WSeS in P-6m2 by DD-r2SCANH with spin-orbit coupling => DD-r²SCANH E$_{g}$(min. direct) − E$_{g}$(fundamental) 0.11 eV
moly disilicide (MoSi$_{2}$) in P6$_{2}$22 by DD-r2SCANH with spin-orbit coupling => DD-r²SCANH E$_{g}$(min. direct) − E$_{g}$(fundamental) 0.14 eV
MgSiF6 in R-3 by DD-r2SCANH => DD-r²SCANH E$_{g}$(min. direct) − E$_{g}$(fundamental) 0.00 eV
LiInSeS in R3m by DD-r2SCANH with spin-orbit coupling => DD-r²SCANH E$_{g}$(min. direct) − E$_{g}$(fundamental) 0.46 eV
Na2Sn2Br3Cl3 in R3 by DD-r2SCANH with spin-orbit coupling => DD-r²SCANH E$_{g}$(min. direct) − E$_{g}$(fundamental) 0.01 eV
K$_{2}$HgCl$_{4}$ in Pbam by DD-r2SCANH with spin-orbit coupling => DD-r²SCANH E$_{g}$(min. direct) − E$_{g}$(fundamental) 0.28 eV
Cu$_{2}$CdSiTeSe$_{3}$ in Cm by DD-r2SCANH with spin-orbit coupling => DD-r²SCANH E$_{g}$(min. direct) − E$_{g}$(fundamental) 0.00 eV
K$_{3}$SbSeS$_{3}$ in R3c by DD-r2SCANH with spin-orbit coupling => DD-r²SCANH E$_{g}$(min. direct) − E$_{g}$(fundamental) 0.00 eV
Cs$_{2}$In$_{2}$O$_{3}$ in P2$_{1}$3 by DD-r2SCANH with spin-orbit coupling => DD-r²SCANH E$_{g}$(min. direct) − E$_{g}$(fundamental) 0.00 eV
RbCuTeS$_{3}$ in P2$_{1}$3 by DD-r2SCANH with spin-orbit coupling => DD-r²SCANH E$_{g}$(min. direct) − E$_{g}$(fundamental) 0.06 eV
MgCo2S4 in Fd-3m by DD-r2SCANH => DD-r²SCANH E$_{g}$(min. direct) − E$_{g}$(fundamental) 0.45 eV
CuSi2P3 in P31 by DD-r2SCANH with spin-orbit coupling => DD-r²SCANH E$_{g}$(min. direct) − E$_{g}$(fundamental) 0.31 eV
wurtzite AlN in P63mc by DD-r2SCANH => DD-r²SCANH E$_{g}$(min. direct) − E$_{g}$(fundamental) 0.00 eV
1T-platinum disulphide in P$\bar{3}$m1 by DD-r2SCANH with spin-orbit coupling => DD-r²SCANH E$_{g}$(min. direct) − E$_{g}$(fundamental) 0.49 eV
BeAlAsTe in Pmn2$_{1}$ by DD-r2SCANH with spin-orbit coupling => DD-r²SCANH E$_{g}$(min. direct) − E$_{g}$(fundamental) 0.01 eV
beryllium diphosphide (BeP$_{2}$) in P2$_{1}$/c by DD-r2SCANH => DD-r²SCANH E$_{g}$(min. direct) − E$_{g}$(fundamental) 0.03 eV
CsRbGa$_{2}$TaO$_{5}$(AsO$_{4}$) in Pm by DD-r2SCANH with spin-orbit coupling => DD-r²SCANH E$_{g}$(min. direct) − E$_{g}$(fundamental) 0.11 eV
BeTe in F-43m by DD-r2SCANH with spin-orbit coupling => DD-r²SCANH E$_{g}$(min. direct) − E$_{g}$(fundamental) 1.73 eV
Mg$_{3}$GeSb$_{4}$(BF$_{4}$)$_{4}$F$_{18}$ in R$\bar{3}$ by DD-r2SCANH with spin-orbit coupling => DD-r²SCANH E$_{g}$(min. direct) − E$_{g}$(fundamental) 0.05 eV
MgAl3GeN5 in Pmn21 by DD-r2SCANH with spin-orbit coupling => DD-r²SCANH E$_{g}$(min. direct) − E$_{g}$(fundamental) 0.00 eV
hafnium oxysulfide (HfOS) in P2$_{1}$3 by DD-r2SCANH with spin-orbit coupling => DD-r²SCANH E$_{g}$(min. direct) − E$_{g}$(fundamental) 0.81 eV
BaLa4Si3O13 in P63 by DD-r2SCANH with spin-orbit coupling => DD-r²SCANH E$_{g}$(min. direct) − E$_{g}$(fundamental) 0.00 eV